DFT results

- Ga1 Pd2 Pt1 (space group Fmmm): r²SCAN colour CIELAB (L*) 83, colour CIELAB (a*) -2, colour CIELAB (b*) 3, colour CIELAB (C*) 4